Computed values

| crystal | system | method | remark | net W growth per cycle (200 °C) [atoms/nm²] |
|---|---|---|---|---|
| thermal ALD of W on W(110) from W(C6H6)2, then H2O | doses: 10 Pa for 2 s then 100 Pa for 10 s, with 5 s purges | a mean-field microkinetic model on rev-vdW-DF2 (worse than guessing on published processes) | this model missed its lab check; the model has no sink for the precursor's carbon, so any that stays limits growth; saturation is unsure, as dense layers rebuild the surface; no growth of W, with solid C favoured; that may be false, as this functional puts deposition too far uphill | 0.00 |